Calculated properties

Hf₅W (P4/mmm) / GAM / lowest optical phonon at the zone centre (negative if imaginary) 66.95 cm⁻¹
HfTi₂Cr (Immm) / MACE-MPA-0 (machine-learned potential) / lowest optical phonon at the zone centre (negative if imaginary) 86.20 cm⁻¹
magnesium cyanamide (MgCN₂) (R-3m) / r2SCAN meta-GGA / lowest optical phonon at the zone centre (negative if imaginary) 260.7 cm⁻¹ / mean electronic relative permittivity 3.208 / long-wavelength refractive index (mean over directions) 1.791 / birefringence (extraordinary less ordinary index) 0.505
3R-niobium disulfide, biaxial ε∥ = +0.5%, (0001) plane / GFN1-xTB (tight binding) (remark: doubtful: it relaxed to a cell whose proportions differ from the given one's by over 8%) / lowest optical phonon at the zone centre (negative if imaginary) 151.3 cm⁻¹
BaLaCoS₄ (I4mm) / DFT (PBEsol) / lowest optical phonon at the zone centre (negative if imaginary) 60.60 cm⁻¹
Ti₄Mo (C2/m) / EAM (force field) / lowest optical phonon at the zone centre (negative if imaginary) 98.10 cm⁻¹
RbKPdBr4 (Pmmm), at 1.5 GPa / DFT (PBEsol) / lowest optical phonon at the zone centre (negative if imaginary) 63.11 cm⁻¹
Si2Cl (R-3m) / r2SCAN+rVV10 / lowest optical phonon at the zone centre (negative if imaginary) 72.41 cm⁻¹ / mean lattice thermal conductivity at 300 K 11.40 W/(m K) / lattice thermal conductivity across the c axis at 300 K 16.57 W/(m K) / mean lattice thermal conductivity at 300 K with a single isotope of each element 11.79 W/(m K)